According to HSE06@PBE, zinc blende GaAs(110) [F-43m] (12.2 Å thin film) has an ionization potential of 5.26 eV. In experiments on it, the ionisation energy is 5.4 eV (single crystal, (110) face, cleaved surface, photoelectric yield spectra). According to LDA, MgSnSSe(11-20) [R3m] (7.8 Å thin film) has an ionization potential of 4.90 eV. According to HSE06@PBE, a 2D sheet of In3Ga3Se4S2 (remark: doubtful) has an ionization potential of 6.47 eV. According to PBEsol, the (010) surface of indium gallium aluminum nitride In4GaAlN6 [Cm] (10.2 Å thin film) has an ionization potential of 5.27 eV.